compound  space group  case  functional  remark  result
polar orthorhombic (Pca21) Hf0.5Zr0.5O2 with Al on 3.12% of the cation sites, Y on 3.12% of the cation sites and compensating vacancies on 1.56% of the O sites  -  stress-free, one quasi-random Hf15Zr15AlYO63 cell  LDA  not checked against measurements  a-axis lattice constant 5.198 Å; lattice constant b 5.005 Å; cell length c 5.031 Å
gaseous Hf(NMe2)3⁺  -  singlet, cation of: tris(dimethylamido)hafnium  ωB97X-D3(BJ)  -  Hf–N distance (center to ligand) 1.980 Å; ∠N–Hf–N 112 °
surface reaction SiHCl2_ads → SiHCl_ads + Cl_ads on single-crystal Ru(0001)  -  -  rev-vdW-DF2  not checked against measurements  reaction energy with each species adsorbed separately -0.64 eV
MnP-type palladium monosilicide  -  -  RPBE//rev-vdW-DF2  not checked against measurements; counts from a falsely ferromagnetic state of an element  harmonic-level free energy change on formation from the elements at 200 °C -0.517 eV per atom; harmonic-level free energy change on formation from the elements at 300 °C -0.519 eV per atom; harmonic-level free energy change on formation from the elements at 400 °C -0.521 eV per atom
aluminium  Fm-3m  cleavage along a (111) plane doped with S at Al sites, Γ_S = 3.63 nm⁻² (1 per 4 primitive 2D cells), cell charge q = 0, cleaved between atomic planes spaced by 2.30 Å  r2SCAN+rVV10 on r2SCAN geometries  the same calculation in r2SCAN missed its lab check  change in relaxed ideal work of fracture per S atom (energy at the new surface minus that in the bulk, negative if embrittling) -1.68 eV; relative change in relaxed cleavage energy compared with the pristine crystal -44.4 %
pristine TiN(100)  -  reaction [C5HF6O2]* + Ru(EtCp)2 → EtCp* + [C5HF6O2]Ru(EtCp)* (Ru(EtCp)2 = bis(ethylcyclopentadienyl)ruthenium) at a full inhibitor layer of hexafluoroacetylacetone (enol) (bound by Hhfac → C5HO2F6* + ½ H2; 2.8 per nm²), in-plane cell area 1.78 nm², pressure of the gas 10 Pa  transition-state theory on r2SCAN+rVV10  not checked against measurements; from a constrained structure, not a true saddle; its electronic state is in doubt; the final products' energy is unknown; with estimated vibrations  log10 of net reaction events per site per second at 150 °C, disregarding competing reactions -93.0; log10 of net reaction events per site per second at 250 °C, disregarding competing reactions -75.4; log10 of net reaction events per site per second at 350 °C, disregarding competing reactions -63.4
HfSiO4  I41/amd  P on Si's site, in its lowest form at each charge  DD-r2SCAN  not checked against measurements  ΔV_rel (q = -1, E_F = E_V) 4.6 Å³; relaxation volume (charge state -1, electron reservoir at the CBM) 0.8 Å³; gradient of formation energy against tensile biaxial strain, (001) plane, charge -1, p-type limit (E_F at VBM) -18 meV/%; rate of change of the formation energy with uniaxial-stress tensile strain along [100], q = -1, Fermi energy at the valence band edge, lowest value over orientations -14 meV/%; maximum strain derivative of the defect formation energy over orientations, uniaxial tension along [100], charge state -1, Fermi level at the VBM -3 meV/%
inward migration of O at the Al3Ta(110) surface with Al termination  -  weakest-bound of 7 O adatoms per supercell (10.0 atoms/nm²), from its preferred subsurface site in the top 2.15 Å to its preferred site 2.15 to 5 Å below the surface, others still adsorbed  rev-vdW-DF2 + harmonic transition-state theory  not checked against measurements; metastable, as a structure with another adatom moved lies over 1 eV lower  log₁₀(k/s⁻¹) at 200 °C -8.4; log₁₀(k/s⁻¹) at 300 °C -4.7; log₁₀(k/s⁻¹) at 400 °C -2.1
a-Si3N4 surface at coverages of 4.3 nm⁻² for NH2 and 4.3 nm⁻² for NH  -  etch step (*N)3SiF + HF(g) + NH3(g) → (*N)2SiF2 + *NH + NH3(g) (HF breaking the Si-N back bond, with NH3 as the proton's relay), at the silicon atom that originally has one 1.60 Å Si-F bond and 1.73, 1.76 and 1.78 Å Si-N bonds, losing the 1.73 Å bond, 1.16 nm² per cell  HSE06-D3(BJ)//r2SCAN+rVV10  not checked against measurements; one patch of a glass that a learned potential made; one site of one small amorphous model; the surface is metastable, as it has a lower form  total adsorption energy of the two co-adsorbed reactants (negative for exothermic adsorption) -1.48 eV; reaction energy from separated reactants to separated products at the most favorable site found -1.93 eV
a-HfO2 with an OH site density of 6.7 sites/nm²  -  inhibitor layer of butylphosphonic acid (bound by BuPO3H2 + OH* → PC4H10O3* + H2O), 1.19 nm² of surface per supercell  r2SCAN+rVV10  this method missed its lab check on layers' densities and losses; one patch of a glass that a learned potential made; sensitive to the site; some protons have moved  saturation coverage, until sites run out or further molecules gain over 1.2 eV less than the first 3.3 molecules per nm²
the gas-phase ion-pair formation e⁻ + GeH2(PMe3) → GeH(PMe3)⁺ + H⁻ + e⁻  -  -  ωB97M-V//ωB97X-D3(BJ)  not checked against measurements  thermochemical threshold E_th(0 K) 8.24 eV
lone Ni atom on unsupported monolayer 1H-MoS2 with one S vacancy on the upper face, under 2% in-plane biaxial tension  -  -  r2SCAN+rVV10  this method missed its lab check  binding energy at the most stable site, relative to the free atom (positive = bound) 4.32 eV; penetration transition-state energy vs. free atom -1.22 eV; energy relative to bulk Ni at its deepest site 0.53 eV; relative energy of the pass-through transition state (zero: Ni atom in its bulk) 3.63 eV; relative energy of the deepest site (zero: adatom on pristine sheet) -0.97 eV; energy of the penetration transition state referenced to the adatom on the pristine sheet 2.14 eV